When tetragonal Zr2AgIn [P4/mmm] is calculated with PBEsol, the calculated bandgap is 0.00 eV.
When trigonal LaRh2O6 [P-31m] is calculated with PBEsol, the calculated bandgap is 0.00 eV.